Calculated properties

Calculations on the neutral point defect V_Ge (next to 1 S and 5 Te) in Ge4STe3 [Pm, #6] (32-atom supercell, referenced to the pure elements) with PET-OMAD-S (machine-learned potential) yield a formation enthalpy of 0.3 eV.
Calculations on the neutral point defect V_Cl in rocksalt thallium chloride (supercell of 32 atoms, under thallium-rich conditions) with PET-OMat-S (machine-learned potential) yield a formation enthalpy of 0.5 eV.
With PET-OMat-S (machine-learned potential), we obtain for the neutral point defect V_Hf in HfO2 (hafnium oxide) [P42/nmc, #137] (supercell of 24 atoms, under hafnium-rich conditions) a formation enthalpy of 16.3 eV.
With PBEsol, we obtain for the neutral point defect Be_Ga in Be2Ir4GaAl [R-3m, #166] (32-atom supercell, referenced to the pure elements) a formation enthalpy of 0.1 eV.
Calculations on the neutral point defect Te_i in Zn2SeTe [P3m1, #156] (36-atom supercell, referenced to the pure elements) with MACE-MPA-0 (machine-learned potential) yield a formation enthalpy of 2.1 eV.
With PBEsol, we obtain for a neutral Y vacancy in YScO3 [R3c] (30-atom cell, from the pure elements) a formation enthalpy of 13.5 eV.
Calculations on the neutral point defect V_Ti (site 2 of 3) in TlTi5Se8 [C2/m, #12] (28-atom supercell, referenced to the pure elements) with PBE yield a formation enthalpy of 2.2 eV.
With PBE, we obtain for a neutral Ca-on-Bi antisite in CaAg4Bi2 [R-3m] (28-atom cell, from the pure elements) a formation enthalpy of 0.2 eV.
Calculations on the neutral point defect V_Bi (site 6 of 8) in Bi4Se3Te3 [Pm, #6] (40-atom supercell, referenced to the pure elements) with MS2 (remark: doubtful: it includes the strain energy of another functional's geometry) yield a formation enthalpy of 2.2 eV.
Calculations on a neutral W vacancy in TaWB2 [R-3m] (28-atom cell, from the pure elements) with PET-MAD-S 1.6 (machine-learned potential) yield a formation enthalpy of 4.4 eV.
With AM05, we obtain for the neutral point defect V_S (next to 1 Be) in Cd2Be2S3Te [P3m1, #156] (32-atom supercell, referenced to the pure elements) (remark: doubtful: it includes the strain energy of another functional's geometry) a formation enthalpy of 2.0 eV.
Calculations on the neutral point defect V_Se in NbMoS2Se2 [P-6m2, #187] (24-atom supercell, referenced to the pure elements) with SevenNet-l3i5 (machine-learned potential) (remark: doubtful: it includes the strain energy of another functional's geometry) yield a formation enthalpy of 2.2 eV.
With PBEsol, we obtain for the neutral point defect V_Sr in Sr2TiNbO6 [Fm-3m, #225] (30-atom supercell, referenced to the pure elements) a formation enthalpy of 3.6 eV.
Calculations on a neutral P vacancy in LiFeP [P4/nmm] (24-atom cell, from the pure elements) with PET-OMat-S (machine-learned potential) yield a formation enthalpy of 3.9 eV.
Calculations on the neutral point defect V_S in Mo2STe3 [P3m1, #156] (24-atom supercell, referenced to the pure elements) with rev-vdW-DF2 yield a formation enthalpy of 3.7 eV.
Calculations on the neutral point defect Sb_Al (next to 4 Sb) in Ga3AlSb2As2 [Pmm2, #25] (32-atom supercell, referenced to the pure elements) with PBEsol (remark: doubtful) yield a formation enthalpy of 1.9 eV.
With PET-OMat-S (machine-learned potential), we obtain for the neutral point defect Au_Pt (next to 12 Pt) in Pt7Au [Fm-3m, #225] (supercell of 32 atoms, under gold-rich conditions) a formation enthalpy of 0.3 eV.
With PET-OMat-S (machine-learned potential), we obtain for the neutral point defect H_i in SnSSe [I41md, #109] (24-atom supercell, referenced to the pure elements) a formation enthalpy of 0.3 eV.
With LDA, we obtain for the neutral point defect Pb_Si (next to 3 Ge and 1 Pb) in SnPb2Si3Ge6 [P31m, #157] (36-atom supercell, referenced to the pure elements) (remark: doubtful: it includes the strain energy of another functional's geometry) a formation enthalpy of 0.0 eV.
Calculations on a neutral Si vacancy (6-fold site) in NbReSi [P31m] (27-atom cell, from the pure elements) with LAK (remark: doubtful: it includes the strain energy of another functional's geometry) yield a formation enthalpy of 1.3 eV.
Calculations on the neutral point defect V_Zn in MgZnO2 [R-3m, #166] (28-atom supercell, referenced to the pure elements) with SevenNet-l3i5 (machine-learned potential) yield a formation enthalpy of 4.2 eV.
Calculations on the neutral point defect V_Ge (site 1 of 7) in Ge7Si3 [Cm, #8] (supercell of 30 atoms, under germanium-rich conditions) with r2SCAN (remark: doubtful: it includes the strain energy of another functional's geometry) yield a formation enthalpy of 2.8 eV.
With MACE-MPA-0 (machine-learned potential), we obtain for a neutral P vacancy (next to 3 Al and 1 Ga) in Ga2AlP3 [P3m1] (24-atom cell, from the pure elements) a formation enthalpy of 3.1 eV.
With PBEsol, we obtain for a neutral Al interstitial in Ga3AlP4 [Amm2] (32-atom cell, from the pure elements) (remark: doubtful: it includes the strain energy of another functional's geometry) a formation enthalpy of 2.7 eV.